Formula  System  Theory  Remark  Result
clean (0001) surface of ruthenium  reaction Ru(EtCp)2 → C14H17Ru* + H* (by C-H scission; Ru(EtCp)2 = bis(ethylcyclopentadienyl)ruthenium) at a full inhibitor layer of p-toluidine (bound by toluidine → C7H8N* + ½ H2; 1.9 per nm²), 1.57 nm² supercell, gas pressure 10 Pa  transition-state theory on r2SCAN+rVV10  not checked against measurements; assumes that the H is carried off; with estimated vibrations  log10 of net reaction events per site per second at 150 °C, disregarding competing reactions -7.5; log10 of net reaction events per site per second at 250 °C, disregarding competing reactions -6.4; log10 of net reaction events per site per second at 350 °C, disregarding competing reactions -5.6
hydroxylated monoclinic ZrO2(-111), with 4.5 bridging OH per nm²  reaction O-[C5H13O2Si]* + MoCl5 → O-MoCl4* + [C5H13O2Si]Cl* at a full inhibitor layer of trimethoxy(propyl)silane (bound by Si(nPr)(OMe)3 + H* → SiC5H13O2* + CH4O; 2.3 per nm²), less one molecule per cell,, 1.33 nm² cell, gas at 10 Pa  transition-state theory on optB88-vdW//r2SCAN+rVV10  not checked against measurements; an unconfirmed saddle; other bonds change too; the product can fall back, so it assumes a further step that takes 1 s; with estimated vibrations  log10 of net reaction events per site per second at 250 °C, disregarding competing reactions 4.1; log10 of net reaction events per site per second at 400 °C, disregarding competing reactions 3.6; log10 of net reaction events per site per second at 550 °C, disregarding competing reactions 0.6
Si(100) (2×1) reconstructed surface with every dimer atom capped by one H  reaction MoO2(acac)2 → MoO2(acac)* + acac* (opening one of the surface's Si-Si bonds; MoO2(acac)2 = bis(acetylacetonato)dioxomolybdenum), 2.36 nm² supercell, gas pressure 10 Pa  transition-state theory on r2SCAN+rVV10  this method missed its lab check on sticking probabilities; a higher saddle may lie on the way; an unconfirmed saddle; other bonds change too; the product can fall back, so it assumes a further step that takes 1 s; with estimated vibrations  log10 of net reaction events per site per second at 150 °C, disregarding competing reactions -14.7; log10 of net reaction events per site per second at 250 °C, disregarding competing reactions -13.1; log10 of net reaction events per site per second at 350 °C, disregarding competing reactions -13.4; log10 of net reaction events per site per second at 450 °C, disregarding competing reactions -13.6
OCH3-terminated α-cristobalite SiO2(101) (4.9 OCH3/nm²)  reaction OMe* + RuO4 → RuO4(OMe)* (bound by one of its O in the place of that OMe), 1.63 nm² supercell, gas pressure 10 Pa  transition-state theory on rev-vdW-DF2//r2SCAN+rVV10  this method missed its lab check on sticking probabilities; the product can fall back, so it assumes a further step that takes 1 s; with estimated vibrations  log10 of net reaction events per site per second at 150 °C, disregarding competing reactions -23.0; log10 of net reaction events per site per second at 250 °C, disregarding competing reactions -21.2; log10 of net reaction events per site per second at 350 °C, disregarding competing reactions -20.0; log10 of net reaction events per site per second at 450 °C, disregarding competing reactions -19.1
W(110) + (2×1)-O(3-fold hollow) at θ = 1/2  reaction MoO2Cl2 → MoO2Cl* + Cl* at a full inhibitor layer of (dimethylamino)trimethylsilane (bound by SiMe3(NMe2) → SiC3H9* + C2H6N*; 1.2 per nm²), less one molecule per cell,, 1.70 nm² supercell, gas pressure 10 Pa  transition-state theory on rev-vdW-DF2//r2SCAN+rVV10  not checked against measurements; from a constrained structure, not a true saddle; the product can fall back, so it assumes a further step that takes 1 s; with estimated vibrations  log10 of net reaction events per site per second at 250 °C, disregarding competing reactions 3.6; log10 of net reaction events per site per second at 400 °C, disregarding competing reactions 2.2; log10 of net reaction events per site per second at 550 °C, disregarding competing reactions -0.7
OH-terminated a-WO3 (4.1 OH/nm²) as a model for tungsten native oxide  reaction C5H13O2Si* + H* → C3H8 + C2H6O2Si* at a full inhibitor layer of trimethoxy(propyl)silane (bound by Si(nPr)(OMe)3 + H* → SiC5H13O2* + CH4O; 2.0 per nm²), A = 1.46 nm² per cell  transition-state theory on optB88-vdW//r2SCAN+rVV10  r2SCAN+rVV10 missed its lab check on layers' densities and losses; a higher saddle may lie on the way; a lower path may exist; a structure isn't fully relaxed; one patch of a glass that a learned potential made; with estimated vibrations  log10 of net reaction events per site per second at 150 °C, disregarding competing reactions -11.2; log10 of net reaction events per site per second at 250 °C, disregarding competing reactions -6.7; log10 of net reaction events per site per second at 350 °C, disregarding competing reactions -3.7; log10 of net reaction events per site per second at 450 °C, disregarding competing reactions -1.5
amorphous HfO2 with 6.7 OH/nm²  reaction O-H* + Hf(NMe2)4 → O-Hf(NMe2)3* + HNMe2 (Hf(NMe2)4 = tetrakis(dimethylamido)hafnium) at a full inhibitor layer of dichlorodimethylsilane (bound by SiMe2Cl2 + H* → SiC2H6Cl* + HCl; 3.3 per nm²), 1.19 nm² supercell, gas pressure 10 Pa  transition-state theory on HSE06-D3(BJ)//r2SCAN+rVV10  not checked against measurements; a surface atom is drawn up, over an unknown barrier; one patch of a glass that a learned potential made; with estimated vibrations  log10 of net reaction events per site per second at 150 °C, disregarding competing reactions -27.6; log10 of net reaction events per site per second at 250 °C, disregarding competing reactions -23.4; log10 of net reaction events per site per second at 350 °C, disregarding competing reactions -20.5
wurtzite CoO(0001) with 5.7 bridging OH per nm² (a model of cobalt's native oxide)  reaction O-[C6H11]* + Hf(NMe2)4 → O-Hf(NMe2)3* + [C6H11]NMe2* (Hf(NMe2)4 = tetrakis(dimethylamido)hafnium) at a full inhibitor layer of 3-hexyne (bound by hexyne + H* → C6H11*; 2.8 per nm²), less one molecule per cell,, 1.40 nm² cell, gas at 10 Pa  transition-state theory on HSE06-D3(BJ)//r2SCAN+rVV10  not checked against measurements; an unconfirmed saddle; the product can fall back, so it assumes a further step that takes 1 s; with estimated vibrations  log10 of net reaction events per site per second at 150 °C, disregarding competing reactions -17.7; log10 of net reaction events per site per second at 250 °C, disregarding competing reactions -16.2; log10 of net reaction events per site per second at 350 °C, disregarding competing reactions -16.8
amorphous Si3N4 with 4.3 NH2 and 4.3 NH per nm²  reaction Mo(CO)6 → MoC6O6(NH2)* (in which the surface's Si-N bond parts, with what it took from the surface in brackets) at a full inhibitor layer of octylphosphonic acid (bound by OctPO3H2 + NH2* → PC8H18O3* + NH3; 4.3 per nm²), 1.16 nm² cell, gas at 10 Pa  transition-state theory on optB88-vdW//r2SCAN+rVV10  not checked against measurements; from a constrained structure, not a true saddle; its edge-sharing tetrahedra may be unusually reactive; one patch of a glass that a learned potential made; other bonds change too; the final products' energy is unknown; the slab has a lower form; with estimated vibrations  log10 of net reaction events per site per second at 150 °C, disregarding competing reactions -95.5; log10 of net reaction events per site per second at 250 °C, disregarding competing reactions -77.3; log10 of net reaction events per site per second at 350 °C, disregarding competing reactions -64.9
clean (111) surface of copper  reaction CCTBA → Co2(CO)5(C6H10)* + CO* (CCTBA = dicobalt hexacarbonyl tert-butylacetylene) at a full inhibitor layer of aniline (bound by aniline → C6H6N* + ½ H2; 5.4 per nm²), 1.48 nm² supercell, gas pressure 10 Pa  transition-state theory on optB88-vdW//r2SCAN+rVV10  not checked against measurements; a product has no bond to the surface, and might desorb; a structure isn't fully relaxed; a surface atom is drawn up, over an unknown barrier; from a constrained structure, not a true saddle; its electronic state is in doubt; the product can fall back, so it assumes a further step that takes 1 s; with estimated vibrations  log10 of net reaction events per site per second at 150 °C, disregarding competing reactions -24.3; log10 of net reaction events per site per second at 250 °C, disregarding competing reactions -22.3; log10 of net reaction events per site per second at 350 °C, disregarding competing reactions -20.8
amorphous Al2O3 with 7.2 OH/nm²  reaction O-[C3H9Si]* + MoO2(acac)2 → O-MoO(acac)2(O[C3H9Si])* (MoO2(acac)2 = bis(acetylacetonato)dioxomolybdenum) at a full inhibitor layer of (dimethylamino)trimethylsilane (bound by SiMe3(NMe2) + H* → SiC3H9* + C2H7N; 2.7 per nm²), less one molecule per cell,, 1.11 nm² supercell, gas pressure 10 Pa  transition-state theory on ωB97M-V//r2SCAN+rVV10  not checked against measurements; an unconfirmed saddle; crowded by its periodic images; one patch of a glass that a learned potential made; the slab has a lower form; with estimated vibrations  log10 of net reaction events per site per second at 150 °C, disregarding competing reactions -17.9; log10 of net reaction events per site per second at 250 °C, disregarding competing reactions -13.5; log10 of net reaction events per site per second at 350 °C, disregarding competing reactions -11.9
Mo(110) + (2×1)-O(3-fold hollow) at θ = 1/2  reaction [C4H9S]* + Hf(NMe2)4 → NMe2* + [C4H9S]Hf(NMe2)3 (Hf(NMe2)4 = tetrakis(dimethylamido)hafnium) at a full inhibitor layer of butanethiol (bound by BuSH → C4H9S* + ½ H2; 5.0 per nm²), less one molecule per cell,, 1.82 nm² supercell, gas pressure 10 Pa  transition-state theory on optB88-vdW//r2SCAN+rVV10  not checked against measurements; a higher saddle may lie on the way; an inhibitor lifts off the surface, over an unknown barrier; from a constrained structure, not a true saddle; the reference layer relaxed to a lower form; the separated products may be too high; with estimated vibrations  log10 of net reaction events per site per second at 150 °C, disregarding competing reactions -35.8; log10 of net reaction events per site per second at 250 °C, disregarding competing reactions -30.4; log10 of net reaction events per site per second at 350 °C, disregarding competing reactions -26.7
amorphous TiO2 (4.1 OH/nm²) after O-H* + RuCpEt(CO)2 → O-Ru(C5H5)(CO)2* + C2H6  reaction Ru(C5H5)(CO)2* + H2 → RuH(CO)2* + CpH, 1.46 nm² supercell, gas pressure 10 Pa  transition-state theory on r2SCAN+rVV10  not checked against measurements; one patch of a glass that a learned potential made; with estimated vibrations  log10 of net reaction events per site per second at 150 °C, disregarding competing reactions -22.6; log10 of net reaction events per site per second at 250 °C, disregarding competing reactions -17.7; log10 of net reaction events per site per second at 350 °C, disregarding competing reactions -14.3; log10 of net reaction events per site per second at 450 °C, disregarding competing reactions -11.8
bare TiN(100)  reaction [C2H5S2]* + MoCl5 → Cl* + [C2H5S2]MoCl4* at a full inhibitor layer of 1,2-ethanedithiol (bound by ethanedithiol → C2H5S2* + ½ H2; 3.4 per nm²), less one molecule per cell,, 1.78 nm² cell, gas at 10 Pa  transition-state theory on r2SCAN+rVV10  not checked against measurements; from a constrained structure, not a true saddle; in the adsorbed product the ligand only bridges to the surface; no saddle was found; other bonds change too; the product can fall back, so it assumes a further step that takes 1 s; the reference layer relaxed to a lower form; with estimated vibrations  log10 of net reaction events per site per second at 250 °C, disregarding competing reactions 1.6; log10 of net reaction events per site per second at 400 °C, disregarding competing reactions 1.2; log10 of net reaction events per site per second at 550 °C, disregarding competing reactions 1.0
OH-terminated a-MoO3 (4.1 OH/nm²) as a model for molybdenum native oxide  reaction O-[C4H12NSi]* + Ru(EtCp)2 → O-Ru(EtCp)* + [C4H12NSi]EtCp (Ru(EtCp)2 = bis(ethylcyclopentadienyl)ruthenium) at a full inhibitor layer of bis(dimethylamino)dimethylsilane (bound by SiMe2(NMe2)2 + H* → SiC4H12N* + C2H7N; 2.0 per nm²), 1.46 nm² supercell, gas pressure 10 Pa  transition-state theory on r2SCAN+rVV10  not checked against measurements; a structure isn't fully relaxed; from a constrained structure, not a true saddle; one patch of a glass that a learned potential made; with estimated vibrations  log10 of net reaction events per site per second at 150 °C, disregarding competing reactions -27.6; log10 of net reaction events per site per second at 250 °C, disregarding competing reactions -22.5; log10 of net reaction events per site per second at 350 °C, disregarding competing reactions -19.0
amorphous InGaZnO4 with 6.9 OH/nm²  reaction MoF6 → MoF5* + F* (with one of the surface's O pulled off it and onto the Mo), 1.16 nm² supercell, gas pressure 10 Pa  transition-state theory on optB88-vdW//r2SCAN+rVV10  r2SCAN+rVV10 missed its lab check on sticking probabilities; a lower, reacted state exists; an approximate top, which may be no true saddle; includes a rearrangement of the surface; one patch of a glass that a learned potential made; other bonds change too; the product can fall back, so it assumes a further step that takes 1 s; the saddle covers only part of the step; the saddle may be that of another motion; the slab has a lower form; with estimated vibrations  log10 of net reaction events per site per second at 150 °C, disregarding competing reactions 2.4; log10 of net reaction events per site per second at 250 °C, disregarding competing reactions 2.2; log10 of net reaction events per site per second at 350 °C, disregarding competing reactions 2.1; log10 of net reaction events per site per second at 450 °C, disregarding competing reactions 1.3